First-principles data

Within HSE06+D3(BJ), a neutral Al interstitial in AlSbSe$_4$ [No. 12] (36-atom cell, from the pure elements) (remark: doubtful: it includes the strain energy of another functional's geometry) is found to have an E$_f$ of -2.83 eV.
A (001)-oriented surface of ZrCoSi [No. 62] (17.6 Å film) was studied in DFT (PBEsol), where its surface formation energy equals 2.79 J/m².
Within HISS, Y substituting for Zr in C15 ZrCo2 [Fd-3m] (1 in 8) is found to have an electronic density of states near the Fermi level (within about 0.4 eV) of 0.685 states/eV per atom.
Within HSE06 hybrid DFT, a (010)-oriented surface of CsAu$_2$P [No. 63] (14.4 Å film) is found to have a mean NN distance of 2.685 angstrom, a film thickness measured between the outermost atomic centers of 11.44 angstrom and a shortest interatomic distance of 2.353 angstrom.
A (110)-oriented surface of C1b MnRhSb (6.4 Å film) was studied in vdW-DF2, where its net magnetization equals 1.29 μ_B/atom.
The (010) surface of Rb2AgCl7 [C2/m] (10.3 Å film) was studied in r2SCAN+D3(BJ)-ATM, where its VBM depth below vacuum equals 7.18 eV.
Within DFT (PBEsol), Ag$_4$TiTe$_4$ [No. 121] is found to have an E$_f$ of -0.23 eV atom⁻¹.
A neutral vacant Au site in Ba$_2$Pd$_4$AuSn$_3$ [No. 115] (40-atom cell) was studied in r2SCAN meta-GGA, where its average outward movement of the atoms coordinating the defect site equals -0.004 angstrom and its displacement d$_{max}$ of the most displaced host atom equals 0.038 angstrom.
Within DFT (PBEsol), La$_2$Pd$_3$AuP$_4$ [No. 115] is found to have an electronic density of states near the Fermi level (within about 0.4 eV) of 0.336 states/eV per atom.
A (101)-oriented surface of Sc$_4$ZrAg$_5$ [No. 123] (9.9 Å film) was studied in HSE06 hybrid DFT (remark: doubtful: it includes the strain energy of another functional's geometry), where its surface formation energy equals 1.45 J/m².
ZnN4H8Cl2 [C2/m] was studied in RS-DDH, where its calculated largest gap near E$_F$ equals 7.843 eV and its calculated HOMO-LUMO gap equals 7.843 eV.
Within HSEsol, a (001)-oriented surface of MnPt$_2$Cu$_6$ [No. 12] (11.1 Å film) (remark: not the ground state) is found to have a calculated band gap of 0.00 eV.
A (11-20)-oriented surface of ordered AlP$_{0.5}$As$_{0.25}$Sb$_{0.25}$ [No. 156] (8.0 Å film) was studied in HSE06 hybrid DFT, where its calculated E$_g$ (direct) equals 1.883 eV.
Within WC, a (11-20)-oriented surface of BaAu$_6$Ge [No. 166] (10.2 Å film) (remark: doubtful: it includes the strain energy of another functional's geometry) is found to have a surface formation energy of 1.02 J/m².
Ru substituting for Sc in wolframite-type ScNbO4 [P2/c] (1 in 4) was studied in DFT (PBEsol), where its ΔE$_{sub}$ equals 7.88 eV.
In$_4$Ga$_4$SiP$_5$Sb$_2$ [No. 156] (far pair) was studied in r2SCAN+rVV10 (remark: doubtful: it includes the strain energy of another functional's geometry), where its pairwise interaction energy ΔE$_{int}$ (positive = repulsive) equals -0.459 eV.
A neutral vacant Y site in Y$_3$PdIn$_5$ [No. 157] (27-atom cell, from the pure elements) was studied in r2SCAN meta-GGA, where its E$_f$ equals 3.05 eV.
Within HSE06 hybrid DFT, ZrNbSe$_3$Te [No. 6] (remark: doubtful: it includes the strain energy of another functional's geometry) is found to have an E$_f$ of -1.07 eV atom⁻¹.
Within HSE06 hybrid DFT, a (110)-oriented surface of Nb$_4$VC$_5$ [No. 12] (5.9 Å film) (remark: doubtful: it includes the strain energy of another functional's geometry) is found to have a surface formation energy of 3.26 J/m².
Within DFT-LDA, a (100)-oriented surface of ordered InAs$_{0.5}$Sb$_{0.5}$ [No. 12] (13.5 Å film) is found to have a workfunction of 4.34 eV.
A neutral Ti interstitial in ScHf$_2$Zr$_4$Ti [No. 123] (32-atom cell) was studied in OFR2, where its electronic density of states near the Fermi level (within about 0.4 eV) equals 1.461 states/eV per atom.
Within r2SCAN meta-GGA, As substituting for Se in Ga2SeTe2 [Cc] (1 in 6) is found to have a ΔE$_{sub}$ of 1.50 eV.
Within DFT (PBEsol), a Br dopant on a Se site in a sheet of PtTa$_2$S$_4$Se$_2$ (1 in 10) (remark: doubtful) is found to have a workfunction of 5.13 eV.
Within PBEsol+DMFT, a (010)-oriented surface of Sc$_7$Co$_2$S$_2$ [No. 44] (6.8 Å film) is found to have a highest long-lived on-site d-electron moment in the paramagnetic (PM) phase of 0.090 Bohr magnetons, a largest unscreened (instantaneous) d-shell local moment of 1.378 Bohr magnetons and a quasiparticle mass enhancement of 1.034.